DFT results

Crystal; Space group; Case; Method; Remark; Result
antiperovskite Ni3InN; -; Cd_In center, 1 in every 8 substituted; optPBE-vdW; -; DOS within ~0.4 eV of EF 0.550 states/eV per atom
delafossite PdCoO2; R-3m, #166; Cu_Pd center, 1 in every 7 substituted; HSE06 hybrid DFT; -; energy of substitution 0.22 eV
hafnium chromium silicide (Hf2CrSi2); P4/mbm, #127; Cu_Cr center, 1 in every 6 substituted; HSE06 hybrid DFT; -; energy of substitution -0.91 eV
magnesium gallium tin oxide (Mg3Ga2SnO8); Cm, #8; -; HSE06 hybrid DFT; -; "a 16.96 Å; lattice parameter b 3.270 Å; lattice constant c 5.657 Å"
Zr-Ru-Cu compound Zr5Ru4Cu; P4/mmm, #123; (110)-oriented surface, 4.6-Å-thick slab; r2SCAN meta-GGA; -; DOS within ~0.2 eV of EF 0.738 states/eV per atom
potassium metatitanate (K2TiO3); Cmcm, #63; Cs_K center, 1 in every 12 substituted; vdW-DF3-opt2; -; "calculated largest energy gap near the Fermi level 3.650 eV; calculated gap between the highest occupied and lowest unoccupied levels 3.650 eV"
Al2Si2O7; P21/c; (010) surface, 14.0 Å film; MS0; -; electron affinity χ 3.11 eV
hafnium ruthenium silicide (Hf2RuSi2); P4/mbm, #127; (100)-oriented surface, 15.6-Å-thick slab; TM; -; work function 4.16 eV
niobium pentoxide (Nb2O5); P-1, #2; Ge_Nb center, 1 in every 8 substituted; DFT-LDA; -; "net spin magnetic moment per cell 1 μB; maximum spin magnetic moment on a single atom 0.711 μB"
CoCu7; P21/m; (010) surface, 5.0 Å film; r2SCAN meta-GGA; doubtful: the cell isn't fully relaxed; calculated bandgap energy 0.00 eV
vanadium silicide (V5Si); Cmmm, #65; (100)-oriented surface, 8.1-Å-thick slab; optB88-vdW; doubtful: it includes the strain energy of another functional's geometry; γ_surf 2.53 J/m²
ordered GeS0.5Se0.25Te0.25; P21/m, #11; (010)-oriented surface, 7.8-Å-thick slab; GGA-PBEsol; -; "average nearest-neighbor distance 2.499 Å; film thickness measured between the outermost atomic centers 6.474 Å; minimum nearest-neighbour distance 2.415 Å"
Ta-W-Ru compound Ta2WRu9; P4/mmm, #123; neutral Vac_Ta center, relative to the pure elements, supercell of 48 atoms; optB86b-vdW; doubtful: it includes the strain energy of another functional's geometry; ΔEf 4.61 eV
In2Ga4SeS5; Cm, #8; -; rMS-RPBEl; doubtful: it includes the strain energy of another functional's geometry; heat of formation -0.50 eV/atom
Cs2OsZnC6N6; Fm-3m, #225; -; DD-r2SCANH; -; "calculated largest energy gap near the Fermi level 6.851 eV; calculated gap between the highest occupied and lowest unoccupied levels 6.851 eV"
Rh-Ni-In compound Rh5NiIn6; P2/m, #10; (001)-oriented surface, 6.8-Å-thick slab; r2SCAN meta-GGA; -; DOS within ~0.2 eV of EF 0.422 states/eV per atom
Mg-Ga-Sn compound Mg4GaSn; P4/mmm, #123; (101)-oriented surface, 7.6-Å-thick slab; HISS; doubtful: it includes the strain energy of another functional's geometry; γ_surf 0.60 J/m²
ordered Hf0.5Zr0.5Zn2; F-43m, #216; neutral Vac_Zn center, 24 atoms/cell; HSE06 hybrid DFT; -; DOS within ~0.4 eV of EF 0.787 states/eV per atom
Sc-Ru-Al compound Sc3RuAl2; P4/mmm, #123; Ni_Ru center, 1 in every 4 substituted; optB86b-vdW; -; DOS within ~0.4 eV of EF 0.472 states/eV per atom
dimolybdenum carbide (Mo2C); P-31m, #162; Hf_Mo center, 1 in every 18 substituted; r2SCAN+D3(BJ)-ATM; -; DOS within ~0.4 eV of EF 0.582 states/eV per atom
Y6NiGe2; P-62m; -; MACE-MPA-0 (machine-learned potential); -; "single-crystal elastic constant C44 27.52 GPa; maximum phonon frequency at Γ (simulation cell) 164.8 cm⁻¹; Poisson's ratio (Voigt–Reuss–Hill average) 0.333; aggregate compressional wave velocity VP 4.044 km/s; transverse acoustic velocity vT in polycrystalline form 2.026 km/s; θD from elastic constants 231.4 K"
Zr-Pd-Zn compound ZrPd6Zn; P4/mmm, #123; neutral Zn_Pd center (site 2 of 2), relative to the pure elements, supercell of 32 atoms; HSE06 hybrid DFT; doubtful: it includes the strain energy of another functional's geometry; ΔEf -0.62 eV
Ga4BAs3Sb2; R3m; -; HSE06 hybrid DFT; -; calculated bandgap energy 0.42 eV
LiCrSe2; R-3m; (11-20) surface, 3.7 Å film; PBEsol+U+SOC; doubtful: it includes the strain energy of another functional's geometry; γ_surf 0.67 J/m²